When cassiterite (SnO2) is calculated with r2SCAN meta-GGA, the bulk modulus B0 is 207 GPa. In the lab, it shows a bulk modulus of 205 GPa.

We ran r2SCAN meta-GGA on Cr2CaAs2 (I4/mmm) and found that its bulk modulus B0 is 62 GPa.

We ran r2SCAN+rVV10 on VCN2F (Cmcm) and found that its bulk modulus B0 is 48 GPa.

We ran r2SCAN+rVV10 on SmKGeSe4 (P21) and found that its bulk modulus B0 is 26 GPa.

We ran r2SCAN meta-GGA on La6C2O3N (C2/m) and found that its bulk modulus B0 is 118 GPa.

When Y6C2OS3 (C2/m) is calculated with r2SCAN meta-GGA, the bulk modulus B0 is 114 GPa.

We ran r2SCAN meta-GGA on AgYBaF6 (P-31c) and found that its bulk modulus B0 is 47 GPa.

When LaYSbO2 (I4mm) is calculated with r2SCAN meta-GGA, the bulk modulus B0 is 73 GPa.

We ran r2SCAN meta-GGA on CuGaSe2 (P3m1) and found that its bulk modulus B0 is 64 GPa. Experimentally, CuGaSe2 (chalcopyrite, I-42d) has a bulk modulus of 71 GPa.

We ran r2SCAN meta-GGA on CuYBN (P4/nmm) and found that its bulk modulus B0 is 170 GPa.

When Ag2PtPd6 (C2/m) is calculated with r2SCAN meta-GGA, the bulk modulus B0 is 166 GPa.

When C7H6N4NiS2 (P21/c) is calculated with r2SCAN+rVV10, the bulk modulus B0 is 18 GPa.